- porous organosilicate glass (SiCOH) with two methyl groups to three Si (modelled as Si27C18O45H54), reaction Si-O + H2O → Si-OH + H-O of one molecule with one Si-O bond, at one 1.63 Å bond picked as typical, with the attacked Si bonded to 3 O and 1 C, and the leaving O to 2 Si at an angle of 134° to the bond: PBE0-D3(BJ) on r2SCAN+rVV10 geometries (remark: barely checked against measurements; the glass is a bond-switching model; probably about 0.2 eV too low, to judge by coupled cluster on molecules) barrier height ΔE‡ relative to the infinitely separated molecule and glass 1.41 eV, transition-state energy above the molecule's lowest state beside the bond 1.76 eV
- polar orthorhombic (Pca21) Hf0.5Zr0.5O2 with Sr on 3.12% of the cation sites and compensating vacancies on 1.56% of the O sites, (111) film at +1% biaxial strain, one quasi-random Zr16Hf15SrO63 cell, single domain, axis 1 the long one and 3 along the polarization as counted from fluorite: DFT-r2SCAN (remark: not checked against measurements) elastic constant C11 317 GPa, elastic constant C22 370 GPa, elastic constant C33 371 GPa, elastic constant C23 118 GPa, elastic constant C13 91 GPa, elastic constant C12 118 GPa
- SrTiO3 (perovskite, 8 f.u. cell, 5 Zr in place of Ti), one SQS supercell relaxed to zero stress, P1 symmetry, apc ≤ bpc ≤ cpc, monodomain, fixed-strain response at T = 0 K: r2SCAN+rVV10 with PBEsol's Born charges and ε∞ (remark: this method missed its lab check; the cell is polar, so this may be a frozen ferroelectric's response; omits the quantum motion that keeps real SrTiO3 non-polar) mean static dielectric constant ε0 55.5, a-axis static dielectric constant 48.2, static permittivity in the b direction 52.4, total (ionic + electronic) dielectric constant in the c direction 65.9
- gas-phase reaction Lu(OiPr)3 → Lu(OH)(OiPr)2 + propene: PBE0-D3(BJ) (remark: not checked against measurements) ΔH(298 K) of reaction 72.7 kJ mol⁻¹, reaction entropy at 298 K and 1 bar 180 J/(mol K)
- BN [F-43m], F on N's site, neutral, 1e20 defects/cm³: HSE06 (partly with r2SCAN force constants) + T-matrix and Boltzmann transport (remark: the same calculation in r2SCAN missed its lab check; from a small supercell, whose images affect the defect strongly; rough, as a distortion around the defect is nearly unstable) relative decrease in lattice thermal conductivity κL at 300 K 63 %, increase in thermal resistivity at 300 K 1.8 m K/kW
- surface reaction cyclo[C(CH2CH3)(O)CHCHCHCH](ads) → EtCp(ads) + O(ads) on Ir(211): harmonic transition-state theory on optB88-vdW//rev-vdW-DF2 (remark: the same calculation in rev-vdW-DF2 missed its lab check on barriers) log10 of the forward rate coefficient in s⁻¹ at 200 °C 1.6, log10 of the forward rate coefficient in s⁻¹ at 300 °C 3.6, log10 of the forward rate coefficient in s⁻¹ at 400 °C 5.0, log10 of the reverse rate coefficient in s⁻¹ per surface site at 300 °C, for unit coverages of the reacting species -5.4
- a-SiN:H with 20 at.% H (Si44N62H26 model), reaction Si-N + H2S → Si-SH + H-N of one molecule with one Si-N bond, at one 1.79 Å bond picked for a low transition state, for a low product and as typical, with the attacked Si bonded to 1 H and 3 N, and the leaving N to 1 H and 2 Si at angles of 109° and 136° to the bond: r2SCAN+rVV10 (remark: this method missed its lab check on reaction energies; the glass is a bond-switching model; includes a lasting rearrangement of the glass) reaction Gibbs energy at 25 °C and 1 bar partial pressure of each gas -0.43 eV, reaction Gibbs energy at 400 °C and 1 bar partial pressure of each gas 0.20 eV, reaction Gibbs energy at 900 °C and 1 bar partial pressure of each gas 0.99 eV
- AlPtLa [Pnma], geometry optimized at the r²SCAN level, axis convention b < a < c: LAK + Boltzmann transport with a constant relaxation time (remark: the same calculation in r2SCAN missed its lab check on Hall coefficients for a constant mean free path; the mean Hall coefficient's sign depends on the scattering that is assumed) ordinary low-field Hall coefficient RH for B ∥ a at 295 K (negative for electrons) 12.0 ×10⁻¹⁰ m³/C, ordinary RH (B ∥ b, B → 0, 295 K) -12.1 ×10⁻¹⁰ m³/C, ordinary Hall resistivity per unit field ρH/B at 295 K for weak B along c (negative for electron-like conduction) 6.74 ×10⁻¹⁰ m³/C, directionally averaged low-field Hall coefficient R0 at T = 295 K 2.21 ×10⁻¹⁰ m³/C
- the reaction AlH2(acac)* → AlH(acac)* + H* on Al/Sc-terminated Al3Sc(111), acac: acetylacetonate: optB88-vdW//rev-vdW-DF2 (remark: the same calculation in rev-vdW-DF2 missed its lab check) intrinsic activation energy of the surface step, from the adsorbed reactant 0.30 eV, transition-state energy relative to the gas-phase reactant -1.54 eV
- isolated ZrO2(111) slab of 5 cation planes built from the cubic P-43m phase, in-plane lattice relaxed, with areas as cut, bare, held to its symmetry: LDA on r2SCAN+rVV10 geometries (remark: not checked against measurements; keeps its phase only while its symmetry is held) surface formation energy (mean of both faces) 1.1 J m⁻², relative energy with the bulk monoclinic (P21/c) phase set to zero 382.9 meV per cation, magnitude of the vacuum-level step across the film 0.09 eV
- tmm adsorbed on Ru/Si-terminated CsCl-type RuSi(110), tmm: trimethylenemethane: rev-vdW-DF2 shortest interfacial C–Ru bond, adsorbate C to surface Ru 2.26 Å, shortest interfacial C–Si bond, adsorbate C to surface Si 1.95 Å, maximum C-C bond length within the adsorbate 1.48 Å
- wurtzite AlN [P63mc], interstitial H next to interstitial N, charge -1, spin 1/2, about Cs symmetry, nucleus: N with 4 Al at 1.82 to 2.00 Å, 2.34 Å from the atom with the most spin: PBEsol on HSE06 geometries (remark: this charge is never the stable one) ¹⁴N isotropic hyperfine coupling constant 25.2 MHz, ¹⁴N dipolar HFCC A_dip (A∥ = A_iso + 2A_dip) 6.25 MHz, e²Qq/h (¹⁴N) 0.53 MHz, N↑ − N↓ in the atom's Voronoi cell 0.126 electrons
- wurtzite AlN with Zn on 8.33% of the cation sites and Zr on 8.33% of the cation sites, (0001) film at +2% biaxial strain, one quasi-random Al40Zn4Zr4N48 cell: DFT-PBEsol (remark: the same calculation in r2SCAN+rVV10 missed its lab check) high-frequency dielectric constant perpendicular to the c axis 5.17, ion-clamped dielectric constant parallel to c 5.49
- corundum (Al2O3), point defect W_Al, charge state 0, 3 unpaired spins, isotropic average: PBEsol (partly with r2SCAN force constants) + T-matrix and Boltzmann transport (remark: the same calculation in r2SCAN missed its lab check; leaves out scattering by the defect's spin or reorientation; may not be converged in the phonon mesh) κ_lat(300 K) at a defect concentration of 1×10¹⁷ cm⁻³ 36.4 W m⁻¹ K⁻¹, phononic thermal conductivity at 300 K with 1 × 10¹⁸ defects per cubic centimeter 36.1 W m⁻¹ K⁻¹, lattice heat conductivity for 1 × 10¹⁹ defects per cubic centimeter at 300 K 33.5 W m⁻¹ K⁻¹, kph (300 K, defect conc. 1e20 cm⁻³) 24.0 W m⁻¹ K⁻¹, κ_lat(300 K) at a defect concentration of 1×10²¹ cm⁻³ 10.4 W m⁻¹ K⁻¹
- Ti5Si3 [P6_3/mcm], vacancy-assisted Ta migration, replacing titanium, paired with a vacancy on the Ti sublattice, rich limits from elemental solids or vacancy formation energy falling to zero, secondary compounds ignored: DFT-r2SCAN (remark: this method missed its lab check; diffusion in real samples may be far faster) Q with thermal equilibrium vacancies (Ti-rich limit) 6.06 eV, Q with thermal equilibrium vacancies (Si-rich limit) 4.76 eV
- interstitial N in a stack of orthorhombic Hf0.5Zr0.5O2 between TiN(111) electrodes with 5.6 more O per nm², 1.4 Å from the electrode's outer plane at interface 2, 6.3×10¹³ per cm²: DFT-r2SCAN (remark: one site in one model; the defect moves or rebonds away from this site; not checked against measurements) formation energy with EF at the electrode Fermi level, relative to N2 molecules -1.41 eV
- corundum-type Ga2O3, point defect Si_Ga, μi = μi(pure element) for every species: r2SCAN with HSE06 band edges (remark: not checked against measurements) formation energy with the Fermi level at midgap -2.51 eV, defect charge state q (EF at midgap) 1 e
- tetragonal Hf0.25Zr0.75O2:Ce (P42/nmc, Ce at 3.12% of cations), cell and ions relaxed to zero stress, single Zr24Hf7CeO64 SQS cell: r2SCAN+rVV10 ρ 7.100 g cm⁻³, effective frequency of the polar lattice vibrations 196 1/cm
- aqueous Si(OSiH3)F2-OSiH3 + H3PO4 reaction (Si–O cleavage, SiO2 cluster model), associative pathway, 3 additional explicit waters, etchant concentration 1 mol/L: LC-ωPBE-D3(BJ)/SMD//B3LYP-D4 (remark: this method missed its lab check) Δ‡G at 25 °C (greatest increase from the reactants or any preceding local minimum) 61.6 kJ mol⁻¹, log10 of the Eyring rate constant per bond (s⁻¹) at 25 °C and 1 M etchant 2.0
- monoclinic HfO2(010) between W(110) electrodes, W atom (bonded to 2 O at 2.10 to 2.14 Å and 6 W at 2.66 to 3.29 Å; in the electrode's outer plane) in a stack: LAK ΔSCF on r2SCAN geometries (remark: atoms' shifts narrowly missed their lab check; one small model of the interface) EB(W 4f7/2) relative to EF, calibrated to one measured peak 31.65 eV, ΔEB(W 4f) relative to the mean line inside the electrode 0.58 eV
- amorphous Ta2O5 with 4.7 OH per nm², MoOF4 adsorbed, 1.27 nm² cell: r2SCAN+rVV10 (remark: includes a surface proton's move; one patch of a glass that a learned potential made; the slab has a lower form) μ_cell(after adsorption) − μ_cell(before adsorption), positive for the positive end outward -1.03 e Å, zero-point energy correction to the adsorption energy 0.04 eV, harmonic-limit adsorption entropy at 250 °C, 1 bar -196 J/(mol K)
- isolated neutral F–Fe atom pair, lowest potential curve found, separated-atom asymptote set to zero: scalar-relativistic Hartree-Fock (remark: not checked against measurements) interaction energy ΔE_int at 1.5 Å -1.574 eV
- bare (110) face of RuAl, C atom (in C2H6Al; bonded to 3 H and Al, and to Ru of the surface) of reacted AlMe2Cl (split into C2H6Al (on Ru) and Cl (on Al and Ru)), surface coverage 1.00 nm⁻²: r2SCAN ΔSCF on r2SCAN+rVV10 geometries (remark: its lab check passed, but had no case like this; other products may be lower) EB(C 1s) (EF = 0, calibrated to one experimental line) 283.53 eV
- monoclinic HfO2, point defect Re_Hf, N↑ − N↓ equivalent to 1 μB at q = -2 and 0 μB at q = -3, higher-lying local minimum at q = -2: DFT-HSE06 (remark: one charge is never the lowest (negative U); the host also self-traps holes; such values missed their lab check) luminescence band width at 0 K for capture of a hole by the defect with charge -3 0.49 eV